DFT results

We ran r2SCAN on HSE06 geometries on rhenium replacing aluminum (Re_Al) in α-Al2O3 in R-3c (charge +2, spin 1, about C1 symmetry, nucleus: Al with 6 O at 1.81 to 2.05 Å, 2.9 Å from the atom with the most spin) and found that its ²⁷Al quadrupolar coupling constant is -3.50 MHz and its spin density integrated over the atom's Voronoi cell is 0.004 electrons. We ran HSE on a complex of carbon replacing nitrogen and hafnium replacing aluminum (C_N–Hf_Al) in wurtzite AlN in P6_3mc (charge -1, spin 1/2, about Cs symmetry, nucleus: Al with 1 C at 1.90 Å and 3 N at 1.90 to 1.91 Å, 3.22 Å from the atom with the most spin) and found that its ²⁷Al quadrupolar coupling constant is -7.27 MHz, its asymmetry parameter of the electric-field-gradient (EFG) tensor is 0.11, its spin density integrated over the atom's Voronoi cell is 0.006 electrons, its PAW-sphere s spin population of the atom is 0.003 electrons and its p-projected spin magnetization within the atom's PAW sphere is 0.002 electrons.